Simulation summary

According to r2SCAN+rVV10, initially bare amorphous HfO2, after adsorbing 7.5 HBr per nm² (1.20 nm² cell) (remark: a rebuilt layer, which a real surface needn't reach; from a provisional projection; one patch of a glass that a learned potential made) has a mean ICOHP of the intact back bonds to Hf before the modification (surface O bonded to 1 H of the added atoms) of -5.27 eV and a mean ICOHP of the intact back bonds to Hf after the modification (surface O bonded to 1 H of the added atoms) of -3.69 eV.